Task: estimate the HSE06 on r2SCAN geometries result for an O atom (bonded to 1 Ga and 3 Zn; 2.72 Å from the defect) at an O vacancy holding one H (charge +1; as H on metal; the missing O was bonded to 1 Ga and 3 Zn; nearest metals Ga at 1.8 Å, Zn at 1.9 Å, Zn at 2.9 Å, Zn at 3.1 Å and Ga at 3.3 Å) in amorphous InGaZnO$_4$ cooled from the melt at 3 K/ps (remark: such values missed their lab check; a learned potential made the glass; includes a lasting rearrangement of the glass).
Answer: quadrupole coupling C_Q of ¹⁷O 1.81 MHz

Task: estimate the r2SCAN meta-GGA result for Au$_{\mathrm{i}}$ in cubic C (Fd$\bar{3}$m, cubic) (remark: the guest may have taken a host atom's site; this charge state isn't settled).
Answer: Bader charge of the Au atom (defect charge +1) 0.61 e and Bader charge of the Au atom (defect charge -1) 0.53 e

Task: estimate the optB88-vdW//rev-vdW-DF2 result for the surface reaction H$_2$(ads) + F(ads) → HF(ads) + H(ads) on Ir(111) bearing 7.8 preadsorbed F per nm² (slab area 1.03 × 10⁻¹⁴ cm² per cell) (remark: the same calculation in rev-vdW-DF2 missed its lab check on clean surfaces' barriers; an adsorbed state may be short-lived).
Answer: activation barrier from the separately adsorbed reactants 0.14 eV

Task: estimate the r2SCAN on HSE06 geometries result for P$_{\mathrm{N}}$ in wurtzite GaN (charge +1, spin 1/2, about C1 symmetry, nucleus: Ga with 3 N at 1.91 to 1.93 Å and 1 P at 2.25 Å, 2.25 Å from the atom with the most spin) (remark: the isotropic part lacks core polarization; in a test radical the isotropic part was over 25% off the all-electron value).
Answer: isotropic ⁶⁹Ga hyperfine coupling a -57.8 MHz and axial ⁶⁹Ga hyperfine coupling b (A∥ = a + 2b) 7.97 MHz

Task: estimate the r2SCAN meta-GGA result for a Ga atom (bonded to 4 O; 2.46 Å from the defect) at interstitial H (charge +1; as a hydroxyl; nearest metals Ga at 2.5 Å, In at 2.7 Å, Ga at 2.8 Å, In at 3.1 Å and Ga at 3.2 Å) in amorphous In-Ga-Zn-O (In:Ga:Zn = 1:4:1) (remark: such values missed their lab check; a learned potential made the glass).
Answer: quadrupole coupling C_Q of ⁷¹Ga -10.5 MHz and field-gradient asymmetry η 0.81

Task: estimate the transition-state theory on HSE06-D3(BJ)//r2SCAN+rVV10 result for the reaction SiMe3Cl → SiMe3* + Cl* (SiMe3Cl = chlorotrimethylsilane) on a-HfO$_2$ slab with 6.7 surface OH per nm² (at a gas pressure of 10 Pa, in a 1.19 nm² simulation cell) (remark: r2SCAN+rVV10 missed its lab check on sticking probabilities; a lower path may exist; one patch of a glass that a learned potential made; with estimated vibrations).
Answer: log10 of the rate constant of the reaction from the adsorbed state in s⁻¹ (250 °C) 1.6

Task: estimate the HSE06 on r2SCAN geometries result for an O atom (bonded to 3 Ga; 2.86 Å from the defect) at interstitial H (charge -1; as H on metal; nearest metals Ga at 1.6 Å, Ga at 2.1 Å, Ga at 3.0 Å, Ga at 3.1 Å and Zn at 3.3 Å) in amorphous gallium zinc oxide with an atomic Ga:Zn ratio of 5:1 (remark: such values missed their lab check; a learned potential made the glass; usually not the lowest form at this charge; includes a lasting rearrangement of the glass).
Answer: quadrupole coupling C_Q of ¹⁷O 6.31 MHz

Task: estimate the harmonic transition-state theory on rev-vdW-DF2 result for the reaction Al(CH3)ClF* → AlClF* + CH3* on Al-terminated Al3Ti(110) (remark: this method missed its lab check on barriers).
Answer: log10 of the forward rate constant in s⁻¹ (200 °C) 8.1, log10 of the forward rate constant in s⁻¹ (300 °C) 8.8, log10 of the forward rate constant in s⁻¹ (400 °C) 9.3, log10 of the backward rate constant in s⁻¹ (300 °C, per site at unit coverages) 12.0 and log10 of the reaction probability per collision from the gas (300 °C) 0.0